Zn2Mn3O8 (No. 212) was studied in DFT-r2SCAN, where its formation energy per atom equals -1.9 eV/atom.